First-principles data

Formula, Space group, Functional, Remark, ΔE_mix vs. F-43m LiZnP and F-43m LiZnAs [meV per atom]
cubic ordered LiZnAs₀.₂₅P₀.₇₅, P-43m, LAK, doubtful: it includes the strain energy of another functional's geometry, 3.436